r²SCAN predicts that sp²-bonded a-BN with one extra Mo atom (charge +2, mean over cells' lowest sites) (remark: this method missed its lab check; the glass is a bond-switching model) has a separation of the molybdenum atom from its closest neighbor of 2.05 Å.